First-principles data

r2SCAN meta-GGA run on ordered Cd₀.₅Hg₀.₅Te(110) surface (Pmc2₁), 11.9 Å slab finished: electron affinity = 4.22 eV